Simulation summary

[r2SCAN+rVV10] BiFeInTe4 [P3m1]: ρ = 6.64 g cm⁻³, E_hull (compound itself excluded from the hull) = 66 meV/atom, energy of cohesion = 3.09 eV per atom
[HSE] O24Tc5V5 [P1]: net magnetic moment μ = 0.00 Bohr magnetons per atom
[r2SCAN+D4] C26H26O2N10S14 [P-1]: modulus of elasticity in shear = 3 GPa, modulus of elasticity = 9 GPa
[r2SCAN+D4] I2O5W2 [C2/c], (100) face: ionisation energy = 5.78 eV